Simulation summary

According to r²SCAN+rVV10, SrAl2S4 [Cccm] has a calculated largest gap near EF of 4.234 eV and a calculated gap between the highest occupied and lowest unoccupied levels of 4.234 eV.

According to r2SCAN meta-GGA, the Ti2GeN(11-20) surface [R-3m] (4.5 Å slab) has a surface energy σ of 1.9 J m⁻².

At the PET-OMat-S (machine-learned potential) level, the Sc3Ir2Cu(100) surface [Cmmm] (4.6 Å slab) shows a surface energy σ of 1.3 J m⁻².

According to SevenNet-0 (machine-learned potential), a neutral gold vacancy defect in CaAuBi2 [P4/nmm] (32-atom supercell, elemental reference states) has a formation energy E_f of 0.4 eV.

According to DFT (PBEsol), In2SeS [Pmn21] (remark: doubtful: it relaxed to a cell whose proportions differ from the given one's by over 8%) has a cell volume per atom of 24 Å³ per atom.

At the WC level, the Y2Ni6B(111) surface [Fm-3m] (17.8 Å slab) (remark: doubtful: it includes the strain energy of another functional's geometry) shows a surface energy σ of 1.5 J m⁻².

According to r2SCAN meta-GGA, Al substituting for Zn (12-fold site) in Hf3Zn3N [Fd-3m] (1 in 12) has an a-axis lattice constant of 11.96 Å, a doped-site bond distance d_avg, averaged over the 12 nearest neighbours of 2.826 Å and a ΔV_atom/V_atom of 0.371 %.

According to TASK, K2CN2 [C2/m] has a calculated Eg of 6.4 eV.

At the r2SCAN meta-GGA level, a neutral O vacancy (4-fold site) in Sr2MgRhO6 [I4/m] (30-atom cell) (remark: not the ground state; doubtful) shows an electronic DOS in a window of about ±0.4 eV centered on the Fermi energy of 0.257 states/eV per atom, an electron spin polarization in an energy window around EF of -80.47 % and a total spin moment per cell of 7 μ_B.

At the optB88-vdW level, a 2D sheet of SnO2 [P-3m1] (1L) shows an electron effective mass of 0.36 m0.

At the HSE06 hybrid DFT level, a fluorine substitutional on oxygen (site 1 of 2) in Ir2CuO6 [P42/mnm] (substitution level 1/24) (remark: doubtful: the cells may differ in a second way, such as a distortion that only some of them made, so their differences needn't come from the stated change) shows a substitution energy of -1.3 eV.

According to r2SCAN meta-GGA, YCoSi [P4/nmm] has a calculated Eg of 0.0 eV.

According to HISS, a (010)-cut slab of Sr2FeTaO6 (approximately 11 Å thick) (remark: not the ground state) has a total magnetic moment per atom of 0.5 μB/atom.

According to DFT (PBEsol), Hf5VRu4 [P4/mmm] (remark: not the ground state; doubtful) has an electronic DOS in a window of about ±0.2 eV centered on the Fermi energy of 0.609 states/eV per atom, a polycrystalline shear modulus in the Voigt-Reuss-Hill approximation of 95.63 GPa, a Hill-averaged Young's modulus of 246.6 GPa, an elastic stiffness constant C11 of 351.9 GPa, an elastic stiffness constant C12 of 122.0 GPa and an elastic stiffness constant C13 of 118.4 GPa.

At the HSE06 hybrid DFT level, Cs2Rb2HgBi2 [R-3m] shows a calculated Eg of 0.8 eV.

According to TASK, FeSi2 [Cmce] has a calculated largest gap near EF of 1.150 eV and a calculated gap between the highest occupied and lowest unoccupied levels of 1.150 eV. Experimentally, it has a band gap of 0.86 eV (β, 77 K, indirect, optical measurements).

According to HSE06 hybrid DFT, the Sr2CeO4(010) surface [Pbam] (15.4 Å slab) has an E_vac − E_CBM of 1.0 eV.

At the r2SCAN meta-GGA level, neutral potassium on the calcium site in K2CaSnO4 [P2/m] (32-atom supercell, elemental reference states) shows a formation energy E_f of 5.9 eV.

According to HSE06 hybrid DFT, the Ru2Rh3Pt4(100) surface [C2/m] (10.9 Å slab) (remark: doubtful: it includes the strain energy of another functional's geometry) has a surface energy σ of 3.0 J m⁻².

According to PET-MAD-S 1.6 (machine-learned potential), CuSbSF2 [Cmcm] has a heat of formation of -1.3 eV per atom.

At the DFT (PBEsol) level, the MnFe4(0001) surface [R-3m] (8.0 Å slab) shows a mean nearest-neighbour (NN) spacing of 2.315 Å, a geometric slab thickness excluding atomic radii of 6.939 Å and a minimum interatomic distance of 2.298 Å.

At the HSE06 hybrid DFT level, As substituting for S in MgHgS2 [I-42d] (1 in 16) (remark: doubtful) shows a calculated largest gap near EF of 0.894 eV, a total spin moment per cell of 1 μ_B and a largest local spin magnetic moment μ_spin of 0.379 μ_B.

According to r2SCAN meta-GGA, a neutral selenium vacancy defect in Ba2Cu2SSe2 [C2/m] (supercell of 28 atoms) has a calculated largest gap near EF of 1.012 eV and a calculated gap between the highest occupied and lowest unoccupied levels of 1.012 eV.

According to HSE06+D3(BJ), TiTe2 [P63mc] (remark: doubtful: it includes the strain energy of another functional's geometry) has a heat of formation of -0.8 eV per atom. In experiments on TiTe2 (P-3m1), the formation enthalpy is -50.9 kcal/mol.